First-principles data

## SiO2-on-silicon system with (001) substrate orientation, O atom (bonded to 2 Si at 1.61 to 1.63 Å with an angle of 144°; 3.9 Å from the defect's centre; 1.8 Å into the amorphous SiO2 from the interface) at a Si dangling bond (backed by three Si, a model of the Pb1 centre) with N in place of the Si (charge 0; 1.2 Å into the Si from the interface) in a stack
HSE results
remark: one small model of the interface
intrinsic-atomic-orbital (IAO) charge of O (ground state): -0.92 e